At the r2SCAN meta-GGA level, a (100)-oriented YNiCu surface (Pmma) (10.0 Å slab) shows a calculated band gap of 0.00 eV.
At the r2SCAN meta-GGA level, the (110) surface of Pt2Pd (I4/mmm) (5.9 Å film) shows a calculated band gap of 0.00 eV.
According to DFT (PBEsol), HgMoIr2 (P4/mmm) has a calculated band gap of 0.00 eV.
At the DFT (PBEsol) level, Ca4Ag2CN (Amm2) shows a calculated band gap of 0.00 eV.
At the r2SCAN+D3(BJ) level, a two-dimensional structure of AsSeCl (P3m1) (N = 2 layers) shows a calculated band gap of 0.64 eV.
According to DFT (PBEsol), Hf2Ti2P5 (C2/m) has a calculated band gap of 0.00 eV.
According to DFT (PBEsol), the (100) surface of YFeIrSi2 (I-4m2) (6.0 Å film) has a calculated band gap of 0.00 eV.
At the PBEsol+DMFT level, V2AlFe5 (C222) shows a calculated band gap of 0.00 eV.
According to optB88-vdW, a (10-10) slab of Ti3Nb3GeSi2 (roughly 12 angstroms thick, using the ordered phase's crystallographic axes, outermost silicon atoms replaced by lead) has a calculated band gap of 0.00 eV.
At the HISS level, CoNiSi (Pnma) shows a calculated band gap of 0.00 eV.
According to HSE12s, a (111)-oriented Rh3Ga surface (Pm-3m) (13.1 Å slab) has a calculated band gap of 0.00 eV.
At the SG4 level, NbCrW2Os12 (P3m1) shows a calculated band gap of 0.00 eV.
At the HSE12s level, a (11-20)-oriented MgCuP surface (P63mc) (3.9 Å slab) shows a calculated band gap of 0.87 eV.
At the HSE06 hybrid DFT level, a (110)-oriented Hf3Zr2C5 surface (I4/mmm) (6.9 Å slab) shows a calculated band gap of 0.00 eV.
At the HSE06@PBE level, BiSb3Se4Te2 (Cm) shows a calculated band gap of 0.86 eV.
According to v2-sregTM, a (110)-oriented WNi2 surface (Immm) (10.6 Å slab) has a calculated band gap of 0.00 eV.
According to HSE06 hybrid DFT, a (010)-oriented FeRhS4 surface (P21/c) (11.0 Å slab) (remark: doubtful) has a calculated band gap of 0.63 eV.
At the HSE12 level, the (110) surface of Mg4In3Ga (P4/mmm) (4.5 Å film) shows a calculated band gap of 0.00 eV.
According to r2SCAN meta-GGA, a (110)-oriented pyrite-type SiN2 surface (9.4 Å slab) has a calculated band gap of 1.02 eV.
According to HISS, a (11-20)-oriented Ag6Cu surface (R-3m) (7.1 Å slab) has a calculated band gap of 0.00 eV.
According to HSE12s, the (11-20) surface of ZnAlAsSe (R3m) (6.0 Å film) has a calculated band gap of 1.69 eV.
According to HSE06+D3(BJ), AlGaSn2Te2 (P2/m) (remark: doubtful) has a calculated band gap of 0.21 eV.
At the HSE06 hybrid DFT level, Hf3Sc3Ru4Ni2 (I4/mmm) shows a calculated band gap of 0.00 eV.
At the MS-PBEl level, a (110)-oriented LiMoOsAl surface (F-43m) (8.5 Å slab) shows a calculated band gap of 0.00 eV.